Computed values

## Mn2Si2Sr (No. 69)
DFT-PBEsol results
density of electronic states g(E) within roughly 0.4 eV on either side of the Fermi level: 0.644 states/eV per atom
degree of spin polarisation around EF: -31.94 %
Voigt–Reuss–Hill shear modulus: 60.10 GPa
E_VRH: 144.1 GPa
maximum spin magnetic moment on a single atom: 1.946 μB
Poisson's ratio νH in the Hill approximation: 0.199

## α-Hf, neutral N at an interstitial site, 36-atom cell
DFT-PBEsol results
density of electronic states g(E) within roughly 0.4 eV on either side of the Fermi level: 0.861 states/eV per atom

## AlRu6Ti5 (No. 71), neutral C at an interstitial site, 24-atom cell
DFT-r2SCAN results
density of electronic states g(E) within roughly 0.4 eV on either side of the Fermi level: 0.341 states/eV per atom

## AlCo2Ir2MgTi2 (No. 115), Cd substitutional on Al, 1 in 4
DFT-r2SCAN results
density of electronic states g(E) within roughly 0.4 eV on either side of the Fermi level: 0.348 states/eV per atom
degree of spin polarisation around EF: 44.00 %
total magnetic moment per cell: 3.207 μB
maximum spin magnetic moment on a single atom: 1.120 μB

## C2S2Ti3Zr (No. 156)
DFT (LDA) results
density of electronic states g(E) within roughly 0.4 eV on either side of the Fermi level: 0.302 states/eV per atom

## C2GaNb3 (No. 194)
optB88-vdW results
density of electronic states g(E) within roughly 0.4 eV on either side of the Fermi level: 0.317 states/eV per atom

## BiNb2Pd9 (No. 123), neutral Pd-on-Nb antisite defect, 24-atom cell
DFT-PBEsol results
density of electronic states g(E) within roughly 0.4 eV on either side of the Fermi level: 0.548 states/eV per atom

## L12 Fe3Ga
MS-PBEl results
density of electronic states g(E) within roughly 0.4 eV on either side of the Fermi level: 0.485 states/eV per atom
degree of spin polarisation around EF: -39.56 %
maximum spin magnetic moment on a single atom: 2.441 μB
measured: Fe3Ga (Fm-3m): ordered moment = 2.18 μB (for Fe, 298 K, site D)